Simulation summary

NbSnTe2SSe (Pm)
functional: r2SCAN-L
remark: doubtful: it includes the strain energy of another functional's geometry
energy relative to the composition-weighted average of NbSnS$_{3}$Se and NbSnTe$_{3}$Se in their Pm forms: 6.224 meV per atom

Sn$_{2}$Nb$_{2}$Te$_{5}$SSe$_{2}$ (Cm, #8)
functional: rev-vdW-DF2
remark: doubtful: it includes the strain energy of another functional's geometry
energy relative to the composition-weighted average of NbSnS$_{3}$Se and NbSnTe$_{3}$Se in their Pm forms: 11.54 meV per atom